DFT results

BAs (boron monoarsenide) (F-43m), under a constant hydrostatic tension of 2 GPa, in shear on (111) along [11-2], other stresses relaxed, stress and strain counted from the hydrostatic state; r2SCAN; ΔH_strain at 21% shear strain: 186.6 meV atom⁻¹; ΔH_strain at 24.5% shear strain: 241.6 meV atom⁻¹; ΔH_strain at 28% shear strain: 300.1 meV atom⁻¹; ΔH_strain at 31.5% shear strain: 360.9 meV atom⁻¹; ΔH_strain at 35% shear strain: 423.4 meV atom⁻¹; ΔH_strain at 38.5% shear strain: 486.1 meV atom⁻¹